DFT results

crystal, space group, case, functional, result
Mn2Ni4InSn, R-3m, transition: Curie, PBE linear response, Weiss temperature from linear-response exchange parameters 472 K; linear-response magnon bandwidth W 74 meV
KMn4AsS3, "Amm2, orthorhombic", transition: Néel, r²SCAN linear response, Weiss temperature from linear-response exchange parameters -2711 K; linear-response magnon bandwidth W 174 meV; spin-wave velocity (linear response) 46.3 km/s
nickel technetium oxide (NiTcO3), "P-31c, trigonal", transition: Néel, r²SCAN linear response, Weiss temperature from linear-response exchange parameters -1011 K; linear-response magnon bandwidth W 354 meV; spin-wave velocity (linear response) 59.7 km/s
manganese nickel aluminum hydride (MnNi6AlH), "F-43m, cubic", transition: Curie, PBE linear response, Weiss temperature from linear-response exchange parameters 542 K
actinium cobalt chromium oxide (Ac2CoCrO6), "R-3, rhombohedral", transition: Curie, r²SCAN linear response, Weiss temperature from linear-response exchange parameters 174 K; linear-response magnon bandwidth W 39 meV; spin wave stiffness coefficient calculated by the linear-response method 201 meV Å²
iron chromium oxide (Fe3CrO6), "R3, rhombohedral", transition: Curie, r²SCAN linear response, Weiss temperature from linear-response exchange parameters -945 K; linear-response magnon bandwidth W 134 meV; spin wave stiffness coefficient calculated by the linear-response method 1901 meV Å²
FeOCl2, "P1, triclinic", transition: Curie, PBE+U linear response, Weiss temperature from linear-response exchange parameters -603 K
rubidium cobalt bromide (RbCoBr3), "R-3c, rhombohedral", transition: Néel, r²SCAN linear response, Weiss temperature from linear-response exchange parameters -432 K; linear-response magnon bandwidth W 77 meV; spin-wave velocity (linear response) 35.0 km/s
potassium tungsten technetium oxide (K2WTcO6), "P4/mmm, tetragonal", transition: Néel, r²SCAN linear response, Weiss temperature from linear-response exchange parameters -1020 K; linear-response magnon bandwidth W 339 meV; spin-wave velocity (linear response) 174.4 km/s
Sr3Fe2O5I2, "I4/mmm, tetragonal", transition: Néel, r²SCAN linear response, Weiss temperature from linear-response exchange parameters -1185 K; linear-response magnon bandwidth W 125 meV; spin-wave velocity (linear response) 44.3 km/s
cesium iron oxide (CsFeO2), "I-42d, tetragonal", transition: Néel, r²SCAN linear response, Weiss temperature from linear-response exchange parameters -1542 K; linear-response magnon bandwidth W 186 meV; spin-wave velocity (linear response) 59.7 km/s
La3Mn2As2F7, "Imm2, orthorhombic", transition: Néel, r²SCAN linear response, Weiss temperature from linear-response exchange parameters -1937 K; linear-response magnon bandwidth W 106 meV
hafnium manganese cobalt hydride (HfMnCo2H), "Immm, orthorhombic", transition: Curie, PBE linear response, Weiss temperature from linear-response exchange parameters 586 K
iron arsenide (Fe8As), "R-3, rhombohedral", transition: Curie, r²SCAN linear response, Weiss temperature from linear-response exchange parameters 2150 K; linear-response magnon bandwidth W 915 meV; spin wave stiffness coefficient calculated by the linear-response method 376 meV Å²
CuFeCr4S8, F-43m, transition: Curie, r²SCAN linear response, Weiss temperature from linear-response exchange parameters -359 K; linear-response magnon bandwidth W 91 meV; spin wave stiffness coefficient calculated by the linear-response method 415 meV Å²
lutetium vanadium antimonide (Lu6VSb2), "P-62m, hexagonal", transition: Curie, r²SCAN linear response, Weiss temperature from linear-response exchange parameters 821 K; linear-response magnon bandwidth W 343 meV